Calculated properties

HSE06+D3(BJ) gives a sheet of monoclinic SnW₂TaS₈ [No. 8] (1-layer slab) a vacuum work function of 6.11 eV.

MS0 gives the (11-20) face of rhombohedral SnHf₆C [No. 148] (12.7 Å thick film) a vacuum work function of 3.57 eV.

MGGAC gives the (0001) face of trigonal ZnAg₆Ca₂ [No. 164] (12.1 Å thick film) a vacuum work function of 4.09 eV.

BEEF-vdW gives the (010) face of orthorhombic YbNi [No. 62] (7.8 Å thick film) a vacuum work function of 3.33 eV.

HISS gives the (110) face of cubic AlRuNbMg [No. 216] (17.7 Å thick film) a vacuum work function of 4.26 eV.

HSE predicts that the (001) surface of TaTi4C5 [I4/m] (8.7 Å film) has a vacuum work function of 4.10 eV.

vdW-DF-cx gives a (110) film of Al₂NiIr₂Ru₃ (film thickness ~8 Å, plane indexed on the ordered lattice) a vacuum work function of 5.16 eV.

r²SCAN gives the (010) face of orthorhombic Ag₅Ba₃ [No. 63] (11.6 Å thick film) a vacuum work function of 2.11 eV.